Mo(321) with adsorbed CH2CHO
functional: rev-vdW-DF2
net Bader charge on the adsorbate: -1.08 e
work function change on adsorption (one adsorbate per 1.11 nm²): -0.13 eV
highest harmonic wavenumber of the adsorbate: 3021 cm-1

gas-phase reaction Zn(OSiMe3)2 → Zn(OSiMe3) + OSiMe3
functional: CCSD(T)//PBE0-D3(BJ)
remark: not checked against measurements
bond dissociation enthalpy at 298 K: 448.8 kJ/mol